First-principles data

[ωB97M-V/SMD//B3LYP-D4] the aqueous cleavage of the Si-O bond of Si(OCH3)2(CH2CH2CH3)-OCH3 by OH⁻, 3 further explicit waters, etchant at 1 mol/L, associative path (remark: this method missed its lab check): electronic energy change on forming the reactant complex from the isolated reactants = -33.5 kJ mol⁻¹, electronic energy of the first saddle point (Si–O bond formation) measured from the separated reactants = 5.0 kJ mol⁻¹, ΔE_elec of the intermediate (adduct) vs. separated reactants = -47.8 kJ mol⁻¹, ΔE(TS2, Si–O cleavage + H transfer) vs. separated reactants = -19.3 kJ mol⁻¹, electronic energy of the product complex relative to the isolated reactants = -80.2 kJ mol⁻¹
[DFT (r2SCAN)] amorphous InGaZnO4 generated with a cooling rate of 270 K/ps, H atom (neighbours Zn at 1.61 Å (which has 3 O), Zn at 1.64 Å (2 O); nearest O at 2.93 and 3.04 Å) at an O vacancy holding two H (charge 0; as two H on metals; the missing O was bonded to 3 Zn; nearest metals Zn at 1.6 Å, Zn at 2.1 Å, Zn at 2.3 Å, Zn at 3.1 Å and In at 3.7 Å) (remark: such values missed their lab check, which had only other elements; a learned potential made the glass): ²H quadrupolar coupling constant (C_Q) = 0.102 MHz, EFG asymmetry parameter η = 0.10
[ωB97M-V/SMD//B3LYP-D4] Ge–H bond oxidation in GeH(GeH3)2-H (Ge cluster model) by aqueous HO2⁻, 6 additional explicit water molecules, 1 M etchant, single-step oxidation (remark: this method missed its lab check; the change with temperature is unreliable; probably too high, as this functional overestimates saddles with a long O-O bond; ωB97M-V's barriers for Ge and SiGe are far above those from measured etch rates): Gibbs free energy of activation ΔG‡ at 80 °C for the greatest climb from the reactants or any previously reached minimum = 139.9 kJ mol⁻¹, common logarithm of the transition-state theory (TST) rate per bond per second in 1 molar etchant at 80 °C = -7.8
[HSE06 on r²SCAN geometries] gallium zinc oxide (amorphous, 1 Ga per 5 Zn), O atom (bonded to 4 Zn; 3.01 Å from the defect) at an O vacancy (charge 0; the missing O was bonded to 2 Ga and 1 Zn; nearest metals Ga at 1.4 Å, Ga at 1.6 Å, Zn at 1.7 Å, Zn at 3.3 Å and Zn at 3.4 Å) (remark: such values missed their lab check; a learned potential made the glass): ¹⁷O quadrupole coupling C_Q (eQV_zz/h) = -2.22 MHz
[DFT (r2SCAN)] an extra F atom in amorphous Ta4N5, in one cell, at the highest saddle of the easiest endless path, with nearby atoms Ta 2.18, Ta 2.21, N 2.29, N 2.42, N 2.43 Å away, without zero-point energy (remark: not checked against measurements; a most stable site has a host atom moved to another place, and a lower one may have been missed; for H in metallic glasses such barriers are mostly above the measured ones; a learned potential made the glass): activation barrier for diffusion = 3.52 eV
[scalar-relativistic Hartree-Fock] pair of neutral La and Au atoms in vacuum, lowest-energy electronic solution found, vs. two non-interacting atoms (remark: not checked against measurements): V(r = 0.9 Å) = 567.4 eV, V(r = 1 Å) = 354.0 eV, V(r = 1.1 Å) = 222.4 eV, V(r = 1.2 Å) = 141.5 eV, V(r = 1.3 Å) = 91.18 eV, V(r = 1.4 Å) = 59.38 eV
[r²SCAN + spin-orbit coupling + Boltzmann transport with a constant mean free path] triclinic Hf3 Ni7 (P-1), relaxed using the r2SCAN functional, a the shortest axis and c the longest (remark: the same calculation in r2SCAN missed its lab check): n_H(295 K) from the magnitude of the mean Hall coefficient = 3.72 ×10²² cm⁻³, μ_H/λ at 295 K (mean free path λ in nm) = 0.708 cm²/Vs
[r²SCAN+rVV10] rhombohedral germanium telluride, selenium-for-tellurium substitution (Se_Te): Q_Bader(Se), q = 0 = -0.66 e
[hybrid DFT (HSE06)] alpha-Al2O3 (R-3c), N on O's site next to N on O's site, charge +1, spin 1/2, about C1 symmetry, nucleus: O with 4 Al at 1.85 to 2.00 Å, 2.68 Å from the atom with the most spin: smallest-magnitude principal value of the ¹⁷O hyperfine tensor = -4.74 MHz, intermediate-magnitude principal value of the ¹⁷O hyperfine tensor = -4.75 MHz, oxygen-17 hyperfine interaction tensor eigenvalue farthest from zero = -17.3 MHz, core-polarisation term of the isotropic ¹⁷O HFCC = 3.13 MHz
[PBEsol ΔSCF on r²SCAN+rVV10 geometries] amorphous SiO2 with 4.1 OH per nm², C atom (in C2H5; bonded to 2 H and C, and to Si of the surface) of reacted AlEt3 (split into C4H10Al (on O) and C2H5 (on Si)), coverage 0.69 per nm² (remark: its lab check passed, but had no case like this; one small patch, and a learned potential made the glass; the surface is metastable, as it has a lower form; other products may be lower): C 1s BE (vs. E_vac of the adsorbate-free surface, one-point calibration to experiment) = 289.99 eV
[rev-vdW-DF2//r²SCAN+rVV10] wurtzite CoO(0001) with 5.7 bridging OH per nm² (a model of cobalt's native oxide), reaction [C2H3O2]* + MoO2Cl2 → Cl* + [C2H3O2]MoO2Cl* at a full inhibitor layer of acetic acid (bound by AcOH + OH* → C2H3O2* + H2O; 5.7 per nm²), less one molecule per cell,, 1.40 nm² cell (remark: not checked against measurements; this method nearly closes the oxide's gap): reaction energy with the products still adsorbed, referenced to the separated reactants = -0.49 eV
[DLPNO-CCSD(T)/CBS//B3LYP-D4 plus ωB97M-V/SMD solvation] the aqueous cleavage of the Si-Cl bond of SiCl(OH)2-Cl by OH⁻, 3 further explicit waters, etchant at 1 mol/L, an alternative to the lowest path found, associative path (remark: this method missed its lab check): Gibbs free energy of activation ΔG‡ at 25 °C for the greatest climb from the reactants or any previously reached minimum = 56.3 kJ mol⁻¹
[LAK] interstitial O atom in a symmetric Ru(0001)/amorphous Al2O3/Ru(0001) structure, interface #2, 1.4 Å from the electrode's outermost atomic layer, 10.5×10¹³/cm² (remark: one site in one model): defect-induced gain in Bader electrons of the electrode = -1.07, Q_Bader(O) = -1.37 e
[ωB97M-V//ωB97X-D3(BJ)] e + RhH(PF3) → PF3 + RhH+ + 2e (dissociative ionization, gas phase) (remark: not checked against measurements; unsure, as CCSD(T) disagrees): thermochemical threshold E_th(0 K) = 10.17 eV
[DFT (PBEsol)] W substituting for Mo at the (112)[1-10] symmetric tilt grain boundary in C11b MoSi2, one solute atom per 0.82 nm² (remark: not checked against measurements): min E_seg vs. substitutional solute in bulk MoSi2 (E_seg < 0: segregation favored) = -0.04 eV
[r²SCAN+rVV10] bare (111) face of copper, MoCl5 adsorbed on a full inhibitor layer of butylphosphonic acid (bound by BuPO3H2 → PC4H10O3* + ½ H2; 5.4 per nm²), less one molecule per cell,, 1.48 nm² of surface per supercell (remark: the adsorbed precursor is ionized, so this holds only at about one per cell; the reference layer relaxed to a lower form): d_min(Cl_molecule–H_inhibitor) = 2.59 Å, precursor Mo height above the top non-hydrogen atom of the undisturbed layer = 0.6 Å, net QTAIM (Bader) charge of the adsorbed species = -0.69 e